Calculated properties

TPSS run on GeMoO₂ (space group C2/m, no. 12), -3% biaxial strain in (010), no Poisson relaxation finished: D(E) averaged from about 0.2 eV below to about 0.2 eV above EF = 0.319 states/eV per atom, mean magnitude of the group velocity on the Fermi surface = 6.467 10⁵ m/s
DFT (PBEsol) run on AgMg₄Pd (space group P4/mmm, no. 123) finished: bulk resistivity × MFP, c direction = 11.02 10⁻¹⁶ Ω m²